Calculations on a Zn substitutional on In (site 1 of 3) in In3Sc2YN6 (Pmm2) (1/6 substitution) with optB88-vdW (remark: doubtful: it includes the strain energy of another functional's geometry) yield an energy of substitution of 0.85 eV.
With MS1, we obtain for Sb substituting for As (next to 2 Ga and 2 In) in InGa3PAs3 (P1) (1 in 12) (remark: doubtful: it includes the strain energy of another functional's geometry) an energy of substitution of 0.81 eV.
With optB88-vdW, we obtain for a (110)-oriented film of Zn2HfSc (with a thickness of about 9 Å) a density of states within about 0.2 eV of the Fermi energy of 1.006 states/eV per atom.
Calculations on Zr2Te3Se (Cm) with PBEsol yield a formation enthalpy of -1.00 eV/atom.
Calculations on a Zn substitutional on In in a sheet of InGeS3 (1/8 substitution) with r2SCAN yield a length of lattice vector a of 6.302 Å, a thickness between the outermost atoms of 3.371 Å, a mean distance between the dopant and its 6 nearest neighbours of 2.599 Å and a change in the in-plane area per atom of -0.644 %.
Calculations on SrSbO2Cl (P21/m) with r2SCAN+rVV10 yield a cell volume per atom of 20.9 Å3/atom.
Calculations on O substituting for F in FeZrF6 (Fm-3m) (16.7% O) with LDA yield a density of states within about 0.4 eV of the Fermi energy of 0.152 states/eV per atom, a spin polarisation in the vicinity of the Fermi level of -26.44 %, a total spin magnetic moment of the cell of 4.992 μ_B and a maximum site-projected spin moment of 3.627 μ_B.
With r2SCAN, we obtain for the (11-20) surface of ZrCo2P2 (P-3m1) (3.6 Å film) a density of states within about 0.2 eV of the Fermi energy of 1.089 states/eV per atom.
With r2SCAN, we obtain for the (11-20) facet of Cu2Ag3 (R-3m) (11.1 Å thin film) a nearest-neighbor distance averaged over all atoms of 2.568 Å, a height difference between the highest and lowest nuclei in the film of 10.22 Å and a smallest interatomic separation of 2.372 Å.
With rVV10, we obtain for an I substitutional on S (site 6 of 7) in W4S7Te (Pm) (1/28 substitution) an energy of substitution of 2.34 eV.
Calculations on a neutral Pd vacancy defect (site 5 of 5) in GaPd14V (P4/mmm) (32-atom host supercell, chemical potentials taken from the elemental phases) with PET-OMAD-S (machine-learned potential) yield a formation energy of 1.48 eV.
With HSE06, we obtain for Re substituting for Mo in Nb3Mo3AgAl (R3) (16.7% Re) a density of states within about 0.4 eV of the Fermi energy of 0.691 states/eV per atom.
Calculations on a neutral Se vacancy defect (4-fold site) in PdCo4Se8 (I-4m2) (26 atoms/cell) with HSE06 yield a density of states within about 0.4 eV of the Fermi energy of 0.302 states/eV per atom.
Calculations on the (001) facet of RhTi2 (I4/mmm) (19.4 Å thin film) with r2SCAN+D3(BJ)-ATM yield a calculated band gap Eg of 0.00 eV. In experiments on bulk RhTi2 (phase not stated), the band gap is 0 eV (a metal, no gap).
Calculations on an Au substitutional on Ag (next to 8 Ag and 4 Zn) in ZnAg4 (C2/m) (1/28 substitution) with r2SCAN yield an energy of substitution of -0.35 eV.
With r2SCAN+rVV10, we obtain for the (110) facet of Zn4Cr (I4/m) (12.6 Å thin film) an electron work function of 4.19 eV.
Calculations on Ag5Cu4 (Fmm2) with SCAN+rVV10 (remark: doubtful: it includes the strain energy of another functional's geometry) yield a formation enthalpy of 0.09 eV/atom.
Calculations on a Zr substitutional on Ca in YCaS2 (P63/mmc) (1/8 substitution) with r2SCAN yield a length of lattice vector a of 3.892 Å, a c-axis lattice parameter of 13.24 Å, a mean distance between the dopant and its 6 nearest neighbours of 2.758 Å and a change in average atomic volume of -1.672 %.
With r2SCAN+rVV10, we obtain for a Li substitutional on Cu (6-fold site) in GaCu4P10 (R3m) (1/8 substitution) (remark: doubtful: it includes the strain energy of another functional's geometry) an energy of substitution of -0.53 eV.
With PBEsol, we obtain for the (11-20) facet of Ni4LaCaGe2 (P-6m2) (8.1 Å thin film) an E_surf of 1.46 J m-2.
With r2SCAN+SOC, we obtain for the (11-20) facet of ZrHf2C2N (P3m1) (4.9 Å thin film) a density of states within about 0.2 eV of the Fermi energy of 0.398 states/eV per atom.
With SOGGA, we obtain for a neutral Cu vacancy defect in CuNi3 (Cmmm) (nickel-rich, 32 atoms/cell) (remark: doubtful: it includes the strain energy of another functional's geometry) a formation energy of 1.86 eV.
With PBEsol, we obtain for a neutral Ni vacancy defect (next to 6 Cu and 6 Ni) in Cu4AgNi3 (Pmm2) (32-atom host supercell, chemical potentials taken from the elemental phases) a formation energy of 1.69 eV.
With HISS, we obtain for a neutral Co vacancy defect in Co2Na5S4Br (I4mm) (36 atoms/cell) a calculated widest DOS gap near the Fermi level EF of 2.772 eV, a calculated ε(lowest unoccupied) − ε(highest occupied) of 0.878 eV, a total spin magnetic moment of the cell of 1 μ_B and a maximum site-projected spin moment of 2.458 μ_B.
With r2SCAN, we obtain for a Lu substitutional on Y in double perovskite YBa2SbO6 (Fm-3m) (1/4 substitution) an energy of substitution of 0.01 eV.
With r2SCAN+SOC, we obtain for the (11-20) facet of Zr2Se (P63/mmc) (3.5 Å thin film) a density of states within about 0.2 eV of the Fermi energy of 0.796 states/eV per atom.
Calculations on a two-dimensional crystal of NpSe3 (P21/m) (1 monolayer) with rVV10+SOC yield a total magnetic moment per atom of 0.69 μB per atom.
Calculations on LuY3La2O9 (P3m1) with DD-RSH-CAM yield a calculated widest DOS gap near the Fermi level EF of 6.795 eV and a calculated ε(lowest unoccupied) − ε(highest occupied) of 6.795 eV.
Calculations on a Ge substitutional on Al (next to 6 Al, 2 Pt and 6 Rh) in Al6PtRh5 (C2/m) (1/18 substitution) with HSE06 yield an energy of substitution of 1.85 eV.
With SevenNet-0 (machine-learned potential), we obtain for NiCo2AgF8 (Cmmm) (remark: not the ground state) a GH of 19.15 GPa, an E_Hill of 53.48 GPa, a VRH Poisson's ratio of 0.396, an aggregate compressional wave velocity VP of 4.858 km s⁻¹, a S-wave velocity of the polycrystalline material of 2.013 km s⁻¹ and a Debye temperature from elastic constants of 290.0 K.
Calculations on the (010) facet of HgCd4S3Te2 (Cm) (6.5 Å thin film) with PET-OMat-S (machine-learned potential) yield an E_surf of 0.25 J m-2.
Calculations on the (010) facet of AlCu3Ti2 (Cmmm) (12.7 Å thin film) with TASK yield a total magnetic moment per atom of 0.36 μB per atom.